DFT results

Task: estimate the HSE06 result for BaPbWO6 (P312).
Answer: calculated minimum direct energy gap 2.687 eV

Task: estimate the r2SCAN result for NaTlSe2S (Cm).
Answer: mean atomic volume 28.5 Å³ per atom